Simulation summary

compound  space group  measured  theory  longitudinal elastic wave velocity of the polycrystalline aggregate [km/s]  polycrystalline transverse sound velocity [km/s]  Debye temperature (TD) derived from the elastic tensor [K]
CdAl2SiN4  Pmn21  -  r2SCAN+rVV10, from the elastic constants  8.68  4.91  727
BeGa2GeN4  P-42m  -  r2SCAN, from the elastic constants  8.20  4.83  723
zinc-blende BAs  -  Debye temperature = 800 K (zincblende)  r2SCAN+rVV10, from the elastic constants  7.90  5.13  699
CuPt2TiO7  P-1  -  r2SCAN+U, from the elastic constants  5.68  2.86  424
CrWO4  Cmmm  -  r2SCAN+U, from the elastic constants  7.27  4.00  590
Ba3LaAlGeO8  Pc  -  r2SCAN, from the elastic constants  4.94  2.75  359
Cs6ZnTl6Ge6  R-3  -  r2SCAN, from the elastic constants  1.59  0.86  77
chalcopyrite Ga0.5Al0.5P  -  -  r2SCAN, from the elastic constants  7.08  4.11  493
ordered Be2PdSe2.5S0.5  P-4m2  -  r2SCAN, from the elastic constants  4.98  2.47  308
Be2GeS4  P-42m  -  r2SCAN, from the elastic constants  6.87  4.16  523
KNa5AlAs3  P-1  -  r2SCAN, from the elastic constants  4.19  2.47  276
GaP3N6  P1  -  r2SCAN, from the elastic constants  8.95  5.40  790